Computed values

When Au in an interstitial position in α-quartz silica [P3₂21, #154] is calculated with r2SCAN (remark: this charge state isn't settled), the distance from the Au atom to its nearest neighbour, Si (charge -2) is 2.46 Å.